{"formula": "initially bare tetragonal SrTiO3(001), TiO2-ended, after replacing 2.5 O per nm² by 2 F each", "case": "1.21 nm² cell", "xc": "r2SCAN+rVV10", "mean net atomic charge (Bader) before modification, surface Ti that gains 1 added F neighbors [e]": 2.29, "mean net atomic charge (Bader) after modification, surface Ti with 1 added F neighbours [e]": 2.28, "avg. Ti-O back bond length, surface before modification, intact bonds, surface Ti with 1 added F [Å]": 1.946, "mean bond distance from surface Ti carrying 1 added F to its back-bonded O neighbours, intact bonds, after modification [Å]": 1.876}
{"formula": "interstitial H in amorphous In-Ge oxide (In:Ge = 5:1)", "case": "155-atom sample no. 5", "xc": "DD-PBE0", "remark": "a learned potential made the glass; the activation energy is too high, to judge by measurements on In-Ga-Zn oxides", "Em (long-range, from the deepest site), q = +1 [eV]": 1.15}